Computed values

Crystal, Case, Method, Remark, ¹⁷O quadrupole coupling constant (C_Q) [MHz]
amorphous InGaZnO4 of low density (5.53 g/cm³), "O atom (bonded to 1 In, 1 Ga and 2 Zn; 2.87 Å from the defect) at an O vacancy (charge 0; the missing O was bonded to 1 Ga and 3 Zn; nearest metals Zn at 1.7 Å, Ga at 1.8 Å, Zn at 2.2 Å, Zn at 3.3 Å and Zn at 3.5 Å)", LAK on r²SCAN geometries, such values missed their lab check; a learned potential made the glass, 2.07